First-principles data

## Cu$_2$InTa$_2$ (P4/nmm, no. 129)
r²SCAN results
cell volume per atom: 16.3 Å³/atom

## B$_2$O$_4$Zn (R$\bar{3}$, no. 148)
r²SCAN results
cell volume per atom: 8.4 Å³/atom

## tetragonal spinel CoO$_4$V$_2$
r²SCAN+U results
cell volume per atom: 10.7 Å³/atom

## In$_3$Se$_4$ (R$\bar{3}$m, no. 166)
r²SCAN+rVV10 results
cell volume per atom: 26.5 Å³/atom